{"compound": "gamma′-Fe4N", "space_group": "Pm-3m", "method": "HSEsol", "lattice constant a [Å]": 3.776, "observed": "a = 3.803 Å (cubic)"}